Simulation summary

At the DFT (r2SCAN) level, an O vacancy filled by one H in amorphous In-Ga-Zn oxide, In:Ga:Zn atomic ratio 1:4:1 (Fermi level at the conduction band minimum, against ½O2 and ½H2) (remark: a learned potential made the glass; not checked against measurements) shows a σ(E_f) over sites, q = +1 of 0.32 eV.
According to hybrid DFT (HSE06), N on O's site in amorphous In-Ga-Zn oxide (In:Ga:Zn = 4:1:1) (Fermi level at the conduction band minimum, against ½N2 and ½O2) (remark: a learned potential made the glass; not checked against measurements, and a related check on crystals missed; a single hole may be bound too weakly) has a σ(E_f) over sites, q = 0 of 0.20 eV.
According to DFT (r2SCAN), F-doped amorphous In-Ga-O (one F_O, In:Ga = 1:2) (Fermi level at the conduction band minimum, against ½F2 and ½O2) (remark: a learned potential made the glass; not checked against measurements; some sites trap no further electrons; some of its traps are shallow in r2SCAN, and may ionise in a larger cell) has a σ(E_f) over sites, q = -1 of 0.62 eV.
According to DFT (r2SCAN), an O vacancy holding two H in amorphous In-Zn oxide (In:Zn = 1:1) (Fermi level at the conduction band minimum, against ½O2 and ½H2) (remark: a learned potential made the glass; not checked against measurements) has a σ(E_f) over sites, q = +2 of 0.30 eV and a σ(E_f) over sites, q = 0 of 0.52 eV.
At the DFT (r2SCAN) level, Cl on O's site in amorphous In-Ga oxide (In:Ga = 3:1) (Fermi level at the conduction band minimum, against ½Cl2 and ½O2) (remark: a learned potential made the glass; not checked against measurements; the sites that gave a value needn't be typical; some sites trap no further electrons; some of its traps are shallow in r2SCAN, and may ionise in a larger cell) shows a σ(E_f) over sites, q = -1 of 0.85 eV.
At the DFT (r2SCAN) level, fluorine incorporated in place of oxygen in an amorphous oxide of In, Ga and Zn in the atomic ratio 1:3:6 (Fermi level at the conduction band minimum, against ½F2 and ½O2) (remark: a learned potential made the glass; not checked against measurements; some of its traps are shallow in r2SCAN, and may ionise in a larger cell) shows a σ(E_f) over sites, q = -1 of 0.35 eV.
According to DFT (r2SCAN), H_i defect in amorphous In-Ga-Zn oxide, cation ratio In:Ga:Zn = 3:1:2 (Fermi level at the conduction band minimum, against ½H2) (remark: a learned potential made the glass; not checked against measurements; some of its traps are shallow in r2SCAN, and may ionise in a larger cell) has a σ(E_f) over sites, q = -1 of 0.48 eV.
According to hybrid DFT (HSE06), chlorine incorporated in place of oxygen in an amorphous InGaZnO4 network quenched at 270 kelvin per picosecond (Fermi level at the conduction band minimum, against ½Cl2 and ½O2) (remark: a learned potential made the glass; not checked against measurements) has a σ(E_f) over sites, q = +1 of 0.74 eV.